Simulation summary

| Crystal | Space group | Functional | Magnetic moment per atom [μ_B/atom] |
|---|---|---|---|
| Eu3Pb7 | Cmmm, orthorhombic | r²SCAN | 0.00 |